crystal  space group  functional  Hill shear modulus [GPa]  modulus of elasticity (Hill average) [GPa]  C11 [GPa]  C12 [GPa]  C13 [GPa]  C33 [GPa]
Os-Fe-Ga compound Os$_4$FeGa$_5$  P4/mmm  PET-OMat-S (machine-learned potential)  71.55  190.4  251.2  129.3  165.8  280.7